DFT results

Compound & Symmetry & Case & Functional & Remark & Result & expt. \\
\hline
D03-ordered triiron aluminide & - & - & PBEsol & - & near-Fermi-level density of states (DOS, window half-width ≈ 0.4 eV) 1.044 states/eV per atom; spin polarisation near the Fermi level -20.44 %; max. atomic spin moment ms 2.329 Bohr magnetons & ordered moment 1.46 μB (for Fe, Fe II site, average) \\
HfZrTiN3 & No. 107 & neutral Hf antisite on the Ti site, 30-atom cell & PBEsol & - & mean outward displacement of first-shell atoms from the defect site 0.017 Å; maximum displacement of a host atom from its unrelaxed position 0.051 Å & - \\
Ga8Te2SeS5 & No. 156 & - & r²SCAN+D4 & doubtful: it includes the strain energy of another functional's geometry & mixing enthalpy with respect to P3m1 Ga4TeSe3 and P3m1 Ga4TeS3 3.009 meV atom⁻¹ & - \\
NaAgGa2Br8 & No. 38 & - & PBE+D3(BJ) & - & average bond length from Ag to its 4 closest atoms 2.781 Å & - \\